Simulation summary

- cubic barium aluminum tantalate (Ba2AlTaO6) [Fm-3m]: DD-r²SCANH calculated band gap E_g 6.10 eV
- rhombohedral ordered Hg0.8Zn0.2Se0.4Te0.6 [R3m], -1% biaxial strain in the (11-20) plane: GAM lowest optical-branch frequency at the BZ center (negative for an imaginary mode) 15.69 cm^-1